Computed values

monoclinic AlNbO4 [C2/m, #12], ε_biax = -1% in the (001) plane | AM05 | calculated min. direct gap 3.830 eV
BSi2As [I-42d, #122], P = 4.5 GPa | PET-OMAD-S (machine-learned potential) (remark: without LO-TO splitting) | top zone-centre optical mode 793 cm-1
LiAl2NbO6 (lithium aluminum niobium oxide) [R3, #146] | GGA-PBEsol (remark: without LO-TO splitting) | top zone-centre optical mode 732 cm-1
In4Ga3As7 (indium gallium arsenide) [R3m, #160] | r²SCAN (remark: without LO-TO splitting) | top zone-centre optical mode 267 cm-1
LiNCO [Cmcm, #63] | rVV10 | frequency of the lowest Γ-point optical mode (negative values denote imaginary frequencies) 72.56 cm-1
Li2PtH6 (lithium platinum hydride) [Fm-3m, #225], ε_biax = +3.6% in the (001) plane | HSE | calculated VBM–CBM gap 3.88 eV
LaAg2Ga2 intermetallic [I4/mmm, #139] | GGA-PBEsol | cell volume per atom 20.4 Å3/atom
MgGa2TiO6 (magnesium gallium titanium oxide) [R3, #146], at the lattice parameters of MgAl2TiO6 | r²SCAN (remark: without LO-TO splitting) | top zone-centre optical mode 766 cm-1
RbBrCl2 [R-3m, #166] | GGA-PBEsol | elastic stiffness coefficient c13 5.39 GPa | elastic stiffness coefficient c33 33.31 GPa | elastic stiffness coefficient c44 5.94 GPa | Poisson's ratio (Voigt–Reuss–Hill average) 0.302 | longitudinal sound velocity vl (polycrystalline) 2.549 km/s | transverse sound velocity vt of the polycrystalline aggregate 1.358 km/s
BiSbIn2O6 [R3, #146] | LDA | orientationally averaged effective hole mass (harmonic average) 2.067 m0 | modulus of rigidity (Hill average) 27.21 GPa | E_Hill 74.27 GPa | highest phonon frequency at q = 0 for the cell used in the calculation 617.9 cm-1 | Poisson's ratio (Voigt–Reuss–Hill average) 0.365 | longitudinal sound velocity vl (polycrystalline) 4.068 km/s
CaPdNiP2 (calcium palladium nickel phosphide) [I-4m2, #119] | HSE (remark: without LO-TO splitting) | top zone-centre optical mode 433 cm-1
Ag2GaAl2 intermetallic [P-3m1, #164], at the lattice parameters of Pd2GaAl2 | HSE | calculated VBM–CBM gap 0.00 eV
fluorite-type SrCl2, ε_biax = -4.5% in the (001) plane | HSE06@PBE | calculated min. direct gap 6.536 eV; vs lab value: unstrained SrCl2 (Fm-3m): band gap = 7.5 eV
In3GaSe2S2 [R3m], +3% uniaxial strain along [11-20], other dimensions held | HSE06+D3(BJ) (remark: without LO-TO splitting) | top zone-centre optical mode 292 cm-1
2H-CuAlO2, ε_biax = -1% in the (11-20) plane | HSE | calculated min. direct gap 3.942 eV
CaInAuAl intermetallic [Cmc21, #36] | r²SCAN+SOC | ΔHf -0.64 eV/atom